First-principles data

| Compound | System | Functional | Effective coordination number of Zn | Mean interatomic distance from Zn to its bonded neighbors [Å] | Effective coordination number of La | Mean interatomic distance from La to its bonded neighbors [Å] | Effective coordination number of O | Mean interatomic distance from O to its bonded neighbors [Å] |
|---|---|---|---|---|---|---|---|---|
| B1-phase ZnO with La occupying 8.33% of the cation sites and 4.17% of the cation sites vacant for charge compensation | stress-free, Zn$_{42}$La$_4$O$_{48}$ SQS supercell, one configuration | r²SCAN+rVV10 | 5.4 | 2.106 | 5.5 | 2.380 | 5.0 | 2.115 |